{"compound": "trinickel aluminide", "space_group": "No. 221", "system": "anti-site disordering, chemical long-range order 0.74 (1 ordered, 0 random), spin-polarized from a ferromagnetic start", "method": "PBEsol", "closest Al···Al contact [Å]": 2.55, "minimum interatomic distance r_min for Al-Ni pairs [Å]": 2.33, "closest Ni···Ni contact [Å]": 2.40}